Simulation summary

| compound | space group | case | functional | energy relative to the unstrained cell [meV/atom] | mean in-plane stress, positive in tension [GPa] |
|---|---|---|---|---|---|
| Ta2Se3 | P21/m | -2.4% biaxial strain in the (100) plane | MACE-MPA-0 (machine-learned potential) | 11.59 | -3.872 |